Crystal  Symmetry  Case  Theory  Remark  Result
Sn–N bond cleavage in Sn(OH)₃-NHSn(OH)₃ (a cluster model of an oxidized tin nitride surface) by H₃PO₄ in aqueous solution  -  3 additional explicit H₂O, etchant at 1 mol L⁻¹, path starting with binding of the new group at the metal center  PBE0-D3(BJ)/SMD//B3LYP-D4  this method missed its lab check; rough, as its top isn't a saddle; the metal has fewer neighbors than in many solids, so may react far more easily than its film; the metal may hold too few waters; ωB97M-V's barriers on metals are below measured ones; forms with a further bridge, which can be much lower, were left out  Gibbs energy barrier at 25 °C (largest rise from the reactants or any minimum reached first) 61.3 kJ/mol; log10 of the Eyring rate per bond in s⁻¹ (25 °C, 1 mol/L of etchant) 2.1
gas-phase dissociative ionization e⁻ + Ir(Me-amd)(cod) → Ir(cod) + Me-amd⁺ (rearranged) + 2 e⁻  -  Me-amd: N,N'-dimethylacetamidinato, cod: 1,5-cyclooctadiene  ωB97M-V//ωB97X-D3(BJ)  not checked against measurements  thermochemical threshold energy at 0 K 13.01 eV
amorphous Al2O3 with 7.2 OH per nm²  -  Mo(CO)6 adsorbed on a full inhibitor layer of isopropanol (bound by iPrOH + OH* → C3H7O* + H2O; 3.6 per nm²), 1.11 nm² cell, gas at 10 Pa  transition-state theory on HSE06-D3(BJ)//r2SCAN+rVV10  not checked against measurements; one patch of a glass that a learned potential made; the slab has a lower form; with estimated vibrations  log10 of the equilibrium fractional coverage by the intact molecule, ignoring reactions (250 °C) -8.7
F_O defect in a-In-Ga-Zn-O with a cation ratio of In:Ga:Zn = 5:1:3  -  at EF = E_CBM, against ½F₂ and ½O₂  HSE06 (relaxed in HSE06)  a learned potential made the glass; not checked against measurements; some sites trap no further electrons; some of its traps are shallow in r2SCAN, and may ionise in a larger cell  standard deviation over sites of the formation energy (charge -1) 0.70 eV
gas-phase reaction BiH2(CF3) → BiH2 + CF3  -  -  CCSD(T)//PBE0-D3(BJ)  not checked against measurements  bond dissociation enthalpy at 298 K 204.2 kJ/mol
amorphous SiO2 with 4.1 OH per nm²  -  reaction [C6H4N3]* + RuO4 → [C6H4N3]O2RuO2* at a full inhibitor layer of benzotriazole (bound by benzotriazole + OH* → C6H4N3* + H2O; 2.1 per nm²), 1.45 nm² cell, gas at 10 Pa  transition-state theory on optB88-vdW//r2SCAN+rVV10  not checked against measurements; one patch of a glass that a learned potential made; the product can fall back, so it assumes a further step that takes 1 s; the slab has a lower form; with estimated vibrations  log10 of the net rate per site in s⁻¹, ignoring competing reactions (150 °C) -4.2; log10 of the net rate per site in s⁻¹, ignoring competing reactions (250 °C) -5.7; log10 of the net rate per site in s⁻¹, ignoring competing reactions (350 °C) -6.7
Me-amd-covered Ru(101̄1)  -  1.59 nm² cell, Me-amd: N,N'-dimethylacetamidinate  r2SCAN+rVV10//rev-vdW-DF2  not checked against measurements; at best metastable in rev-vdW-DF2; a forced packing, past saturation  mean formation energy per adsorbate (5.0 per nm², against CH4(g), NH3(g) and H2(g)) 4.63 eV
O vacancy with added S near the amorphous Al₂O₃/amorphous InGaZn₄O₇ interface  -  at a depth of 0.2 Å in amorphous Al₂O₃ from interface 1  r²SCAN  one site in one model; one charge is only metastable; the glass itself may hold the carrier; the same calculation in HSE06 missed its lab check  transition level above valence band of amorphous InGaZn4O7 (+1/0) 0.05 eV
a-InGaZnO₄ at a low density of 5.24 g/cm³  -  Zn atom (bonded to 4 O at 1.88 to 2.10 Å), quenched sample no. 8, free of defects  r2SCAN with semicore states  such values missed their lab check; a learned potential made the glass  quadrupole coupling C_Q of ⁶⁷Zn 27.3 MHz
CuZr₂Ge₄  Cmcm  r2SCAN cell and atomic positions, with b > a > c  r2SCAN + SOC + Boltzmann transport with a constant mean free path  not checked against measurements  transverse orbital magnetoresistance Δρ/ρ (averaged over three axes, with field times mean free path at 100 T nm) 3.4 %; transverse orbital magnetoresistance Δρ/ρ (averaged over three axes, with field times mean free path at 1000 T nm) 75 %; longitudinal orbital magnetoresistance Δρ/ρ (averaged over three axes, with field times mean free path at 100 T nm) 1.5 %; longitudinal orbital magnetoresistance Δρ/ρ (averaged over three axes, with field times mean free path at 1000 T nm) 20 %
single Cl atom adsorbed on an a-Ta₂O₅ slab bearing 4.7 OH per square nanometre  -  surface coverage 0.79 /nm²  HSE06-D3//r2SCAN+rVV10  not checked against measurements; one small patch, and a learned potential made the glass; the surface is metastable, as it has a lower form  adsorption energy (negative if bound) -0.72 eV; adsorption energy (against half a free Cl2 molecule) 0.59 eV
isolated slab with 6 metal-atom layers built from bulk antipolar Pbca HfO₂ in the (001) orientation  -  indices for (a, b, c) = (10.0, 5.2, 5.0) Å, 2 HF(ads) per 52 Å² on each side  r2SCAN+rVV10  not checked against measurements; sensitive to the arrangement of H  magnitude of the difference between its faces' vacuum levels 0.00 eV; change in ionisation energy from the bare film (from the bulk band edge, mean of both faces) 0.48 eV
gas-phase ion-pair formation e⁻ + W(O)Me2 → W(O)Me⁺ + CH3⁻ + e⁻  -  -  ωB97M-V//ωB97X-D3(BJ)  not checked against measurements; a ground state's spin is unsure  thermochemical threshold energy at 0 K 10.83 eV
gaseous YH2⁺  -  singlet, cation of: yttrium dihydride  ωB97X-D3(BJ)  -  zero-point energy 0.242 eV
gas-phase dissociation BMe(OEt)⁺ → BMe⁺ + OEt  -  -  ωB97M-V//ωB97X-D3(BJ)  not checked against measurements; a structure keeps a stray imaginary mode  dissociation energy at 0 K 7.88 eV
gallium monoarsenide (GaAs)  F4̄3m  ordered alloy formed by replacing 1 out of every 8 As atoms with C, electrically neutral F4̄3m cell of Ga₈As₇C, tensile test along [111], fully relaxed apart from the imposed strain  r²SCAN  not checked against measurements; earlier instabilities weren't tested  ideal tensile strength (first peak of the true stress) 12.0 GPa; engineering tensile strain at the peak stress 13.1 %; change in the ideal tensile strength from the pure host's -8.4 %
hydroxylated monoclinic ZrO₂ (1̄11) surface with a bridging OH density of 4.5 nm⁻²  -  H2O adsorbed on a full inhibitor layer of (dimethylamino)trimethylsilane (bound by SiMe3(NMe2) + H* → SiC3H9* + C2H7N; 3.0 per nm²), lateral cell area: 1.33 nm²  r2SCAN+rVV10  this method missed its lab check on layers' densities and losses  molecular adsorption energy (negative if bound) -0.89 eV
acetylacetone (enol) adsorbed on bare Pd(111)  -  coverage 0.95 per nm², intact  r2SCAN+rVV10  -  deformation energy of the surface 0.10 eV; deformation energy of the adsorbate 0.93 eV; interaction energy of the deformed adsorbate and surface -2.65 eV; nonlocal dispersion term of the adsorption energy -0.72 eV
two-atom system of uncharged Sn and Hg in free space  -  for the lowest-energy unrestricted determinant found  scalar-relativistic r2SCAN  -  expectation value of S² (0.9 Å apart) 0.00; expectation value of S² (1 Å apart) 0.00; expectation value of S² (1.1 Å apart) 0.00; expectation value of S² (1.2 Å apart) 2.01; expectation value of S² (1.3 Å apart) 2.01; expectation value of S² (1.4 Å apart) 2.01
the reaction Ru(tmm)(CO)* → Ru(CO)* + tmm* on Ru/Si-terminated CsCl-type RuSi(110)  -  tmm: trimethylenemethane  RPBE//rev-vdW-DF2  this method puts whole depositions too far uphill  reaction energy (each species adsorbed separately) 0.78 eV
cyclo-CCH₂CH₂CHCCHCH₂CH adsorbed on Ir(111)  -  -  RPBE//rev-vdW-DF2  the same calculation in rev-vdW-DF2 missed its lab check  formation energy (against CH4(g) and H2(g)) 9.54 eV
β-Si3N4(0001) with 6.0 NH2 and 6.0 NH per nm²  -  band of the scissor of NH2 bonded to Hf and Si (mixed with the scissor of NH2 bonded to Hf; 4 modes per cell) at the reacting site after the step N-HfCl3* + NH3 → N-HfCl2(NH2)* + HCl (earlier: HfCl4 binds at N-H and loses Cl as HCl), 1.5 nm² cell  rev-vdW-DF2  not checked against measurements; the product may have lower forms  infrared intensity (per cell, field normal to the surface) 30 km/mol
elemental silicon (Si)  -  indium in an interstitial position, in the lowest-lying minimum on its diffusion path  HSE06  a rival form or path lies close; the same calculation in r2SCAN missed its lab check  lowest principal value of the elastic dipole (positive if it expands the crystal) (charge +1, Fermi level at the valence band top) 9.4 eV; middle principal value of the elastic dipole (positive if it expands the crystal) (charge +1, Fermi level at the valence band top) 9.4 eV; highest principal value of the elastic dipole (positive if it expands the crystal) (charge +1, Fermi level at the valence band top) 19.6 eV
clean Mo(110)  -  reaction C3H9Si* + H2 → C3H10Si + H* at a full inhibitor layer of chlorotrimethylsilane (bound by SiMe3Cl → SiC3H9* + Cl*; 2.0 per nm²), 1.54 nm² slab cell, gas phase at 10 Pa  transition-state theory on rev-vdW-DF2//r2SCAN+rVV10  r2SCAN+rVV10 missed its lab check on layers' densities and losses; a barrierless path may exist; the products lie above the transition state; the saddle covers only an earlier part of the step  Arrhenius activation energy of the reaction from the adsorbed state (250 °C) 0.20 eV; log10 of the rate constant of the reaction from the adsorbed state in s⁻¹ (250 °C) 9.4; log10 of the reaction probability per collision (250 °C) -3.9
the gas-phase dissociative electron attachment e⁻ + Ge(OH)(OtBu) → Ge(OtBu)⁻ + OH  -  -  r2SCAN-D4//ωB97X-D3(BJ)  not checked against measurements  thermochemical threshold energy at 0 K 3.62 eV
vacancy of Mo in free-standing monolayer MoSSe (Janus 2H)  -  -  r2SCAN+rVV10 + SOC  such values missed their lab check  transition level above valence band (+1/0) -0.04 eV; transition level below conduction band (+1/0) 1.64 eV; transition level relative to the vacuum level (+1/0) -5.85 eV; transition level above valence band (0/-1) 0.88 eV; transition level below conduction band (0/-1) 0.72 eV; transition level relative to the vacuum level (0/-1) -4.94 eV
aqueous cleavage of the Sb-O bond of Sb(OH)2-OSb(OH)2 (a cluster model of the native oxide of a III-V compound of Sb) by HF  -  3 extra explicit H2O, [etchant] = 1 M, associative alternative to the lowest pathway found  ωB97M-V/SMD//B3LYP-D4  this method missed its lab check; rough, as a constrained structure stands in for a saddle  Gibbs energy barrier at 25 °C (largest rise from the reactants or any minimum reached first) 50.7 kJ/mol
Ge–Ge bond scission by OH⁻ in water for the germanium model cluster Ge(GeH₃)F₂–GeH₃  -  3 extra explicit H2O, [etchant] = 1 M, associative pathway  LC-ωPBE-D3(BJ)/SMD//B3LYP-D4  this method missed its lab check; ωB97M-V's barriers for Ge and SiGe are far above those from measured etch rates  Gibbs energy barrier at 25 °C (largest rise from the reactants or any minimum reached first) 112.3 kJ/mol; log10 of the Eyring rate per bond in s⁻¹ (25 °C, 1 mol/L of etchant) -6.9
bare TiN(100) slab  -  reaction [C4H7O]* + Mo(NtBu)2(NMe2)2 → NMe2* + [C4H7O]Mo(NtBu)2(NMe2)* (Mo(NtBu)2(NMe2)2 = bis(tert-butylimido)bis(dimethylamido)molybdenum) at a full inhibitor layer of butanal (bound by butanal → C4H7O* + ½ H2; 5.6 per nm²), less one molecule per cell,, lateral cell area: 1.78 nm²  r2SCAN+rVV10  an unconfirmed saddle  Bader charge of the reacting Ti atom at the transition state 1.96 e; Bader charge of the reacting O atom at the transition state -1.26 e; Bader charge of the reacting Mo atom at the transition state 2.17 e; Bader charge of the reacting N atom at the transition state -1.16 e
two-atom system of uncharged Sb and I in free space  -  lowest state found, head-on (180° c.m. scattering), c.m. energies  scalar-relativistic LDA  not checked against measurements  distance of closest approach (at 1000 eV) 0.741 Å; distance of closest approach (at 3000 eV) 0.533 Å
gas-phase reaction Rh(acac)(cod) + NH3 → Rh(NH2)(cod) + Hacac  -  acac: acetylacetonato, cod: 1,5-cyclooctadiene  PBE0-D3(BJ)  not checked against measurements  reaction enthalpy at 298 K 169.1 kJ/mol; reaction entropy at 298 K and 1 bar 61 J/(mol K)
Co(CH₂CHCH₂)(CO)₂ + H₂O → CoH(CH₂CHCH₂)(OH)(CO)₂ (gas phase, oxidative addition)  -  -  CCSD(T)//ωB97X-D3(BJ)  the same calculation in ωB97M-V missed its lab check on transition metals' reaction enthalpies; a large T1 diagnostic; a species has a lower, rearranged form  reaction enthalpy at 298 K 84.1 kJ/mol